Calculated properties

pyroxene NaMnGe2O6 was studied in r²SCAN+U, where its C46 equals 4.7 GPa.
Within DFT-r2SCAN, tetragonal CaNiIrSi2 in I-4m2, no. 119 is found to have a C11 of 218 GPa, a C12 of 65.8 GPa, a C13 of 92.9 GPa, a C33 of 207 GPa, a C44 of 87.9 GPa and a C66 of 68.4 GPa.